Simulation summary

[HSE03] monoclinic ordered Mg0.2Cd0.4Hg0.4S0.4Te0.6 (space group No. 8) (remark: doubtful: it includes the strain energy of another functional's geometry): energy of mixing from Cd3Hg2S2Te3 and Mg3Hg2S2Te3 in the Cm structure = -21.95 meV/atom